{"compound": "FeB₂", "space_group": "P6/mmm", "method": "DFT-r2SCAN", "net spin moment [μ_B/atom]": 0.67}
{"compound": "Ni₅Ca₂B₂", "space_group": "R3̄m", "method": "DFT-PBE", "net spin moment [μ_B/atom]": 0.00}
{"compound": "NbAl₂CsO₆", "space_group": "P1̄", "method": "DFT-r2SCAN", "net spin moment [μ_B/atom]": 0.00}
{"compound": "Cr₂NaO₄", "space_group": "C2/m", "method": "DFT-PBE", "net spin moment [μ_B/atom]": 0.00}
{"compound": "ReBaO₃Cl₃", "space_group": "P2₁", "method": "DFT-r2SCAN", "net spin moment [μ_B/atom]": 0.00}
{"compound": "In₂MgTe₄", "space_group": "R3̄m", "method": "r2SCAN+rVV10", "net spin moment [μ_B/atom]": 0.00}
{"compound": "HfLu₃CaN₅", "space_group": "Cm", "method": "DFT-r2SCAN", "net spin moment [μ_B/atom]": 0.00}
{"compound": "Au₃Ca₃Sb₄", "space_group": "I4̄3d", "method": "DFT-r2SCAN", "net spin moment [μ_B/atom]": 0.00}
{"compound": "NiFe2TiO6", "space_group": "Pc", "method": "r2SCAN+U", "net spin moment [μ_B/atom]": 0.00}
{"compound": "orthorhombic NiBiO₃", "method": "DFT-r2SCAN", "net spin moment [μ_B/atom]": 0.20}
{"compound": "NiZnSi", "space_group": "F-43m", "method": "DFT-r2SCAN", "net spin moment [μ_B/atom]": 0.00}
{"compound": "CaNaKSiO₄", "space_group": "I4̄", "method": "DFT-r2SCAN", "net spin moment [μ_B/atom]": 0.00}
{"compound": "IrBiS₃", "space_group": "Pnma", "method": "r2SCAN+rVV10", "net spin moment [μ_B/atom]": 0.00}
{"compound": "CoCdS₂", "space_group": "P3m1", "method": "DFT-r2SCAN", "net spin moment [μ_B/atom]": 0.00}
{"compound": "Sr2NiNbO6", "space_group": "I4/mcm", "method": "DFT-r2SCAN", "net spin moment [μ_B/atom]": 0.00}
{"compound": "InCuBaP₂", "space_group": "I4̄m2", "method": "r2SCAN+rVV10", "net spin moment [μ_B/atom]": 0.00}
{"compound": "KCoVO4", "space_group": "I-4", "method": "DFT-PBE", "net spin moment [μ_B/atom]": 0.00}
{"compound": "VF₄", "space_group": "Pmna", "method": "r2SCAN+rVV10", "net spin moment [μ_B/atom]": 0.00}
{"compound": "PdTeI₄", "space_group": "P2₁/c", "method": "optB86b-vdW", "net spin moment [μ_B/atom]": 0.00}
{"compound": "TiMnPb₂O₆", "space_group": "I4mm", "method": "DFT-r2SCAN", "net spin moment [μ_B/atom]": 0.00}
{"compound": "SnMn", "space_group": "P6₃/mmc", "method": "DFT-r2SCAN", "remark": "the magnetic order is undecided", "net spin moment [μ_B/atom]": 1.63}
{"compound": "TiVNiAl7", "space_group": "I4/mmm", "method": "DFT-r2SCAN", "net spin moment [μ_B/atom]": 0.01}
{"compound": "Ag₂PtGd₆", "space_group": "P6̄2m", "method": "DFT-r2SCAN", "net spin moment [μ_B/atom]": 5.49}
{"compound": "NbS₄", "space_group": "C2/m", "method": "HSEsol", "net spin moment [μ_B/atom]": 0.00}
{"compound": "tetragonal W₅Si₃", "method": "DFT-PBE", "net spin moment [μ_B/atom]": 0.00}
{"compound": "MnMgSiO₄", "space_group": "Pc", "method": "DFT-PBE", "net spin moment [μ_B/atom]": 0.00}
{"compound": "CrRbO₂", "space_group": "R3̄m", "method": "r2SCAN+U", "remark": "the magnetic order is undecided", "net spin moment [μ_B/atom]": 0.75}
{"compound": "KCr(C2O4)2·2H2O", "space_group": "C2/m", "method": "r2SCAN+U+rVV10", "remark": "the magnetic order is undecided", "net spin moment [μ_B/atom]": 0.00}
{"compound": "TeO2", "space_group": "P212121", "method": "r2SCAN+D4", "net spin moment [μ_B/atom]": 0.00}
{"compound": "KY2CuS4", "space_group": "Cmcm", "method": "DFT-r2SCAN", "net spin moment [μ_B/atom]": 0.00}
{"compound": "Ga₄Ac", "space_group": "I4/mmm", "method": "DFT-r2SCAN", "net spin moment [μ_B/atom]": 0.00}
{"compound": "KNaBe2N2", "space_group": "Aea2", "method": "DFT-r2SCAN", "net spin moment [μ_B/atom]": 0.00}